Task: estimate the r²SCAN+rVV10 result for a single Pt adatom at a close-packed step of Cu(100).
Answer: energy at the step's foot relative to the terrace -0.561 eV